DFT results

With r2SCAN+rVV10, we obtain for the etch step CH2F2(g) → CH2F (on 1 O and 1 Sr) + F (on 2 Sr), with the surface's Ti-O and Sr-O parted (CH2F2 breaking its C-F bond) on bare (001) face of tetragonal-phase SrTiO<sub>3</sub>, terminated by a SrO plane (1.21 nm² cell) a Bader charge of the reacting Sr atom at the transition state of 1.63 e, a Bader charge of the reacting O atom at the transition state of -1.23 e, a Bader charge of the reacting C atom at the transition state of 0.87 e and a Bader charge of the reacting F atom at the transition state of -0.64 e.